Computed values

PBEsol ΔSCF on HSE06 geometries gives an O atom (bonded to 3 Hf at 2.02 to 2.09 Å; 2.5 Å from the defect's centre; 3.3 Å into the monoclinic HfO2 from the interface) at an O vacancy (charge -1; spin moment 1 μB; 2.5 Å into the monoclinic HfO2 from the interface) in a stack of m-HfO2(001)/a-SiO2 heterostructure (remark: atoms' shifts narrowly missed their lab check; one small model of the interface) an initial-state part of the O 1s shift (relative to the same atom without the defect) of -0.14 eV and a final-state (screening) part of the O 1s shift (relative to the same atom without the defect) of -0.13 eV.
r²SCAN ΔSCF on r²SCAN+rVV10 geometries gives an O atom (bonded to C, and to La of the surface; one of 3 alike) of intact adsorbed Mo(CO)6 on clean h-La2O3(0001) surface (θ = 0.83 nm⁻²) (remark: its lab check passed, but had no case like this; the substrate's O line converged slowly; a bond of the surface opens) an initial-state part of the O 1s shift (relative to the substrate's own line) of 3.59 eV.